Q: What does HSE06 give for a neutral Mo-on-In antisite in In2SnMoO8 [Cmmm] (24-atom cell)?
A: The calculated gap between filled and empty levels is 1.443 eV, the net spin moment of the cell is 1 μB and the largest spin moment on one atom is 0.887 μB.

Task: estimate the HSE06 result for a neutral H interstitial in RbBeF3 [P212121] (40-atom cell) (remark: doubtful: two programs disagree under PBEsol).
Answer: largest spin moment on one atom 0.834 μB

Q: What does r²SCAN give for Ag_Mg in YbMgSi [Pnma, #62] (1 in 8)?
A: The density of states within about 0.4 eV of the Fermi level is 5.016 states/eV per atom.

Task: estimate the PBEsol result for neutral Sc_Ga in ordered ScIn0.8Ga0.2 [P4/mmm, #123] (40-atom cell).
Answer: density of states within about 0.4 eV of the Fermi level 0.916 states/eV per atom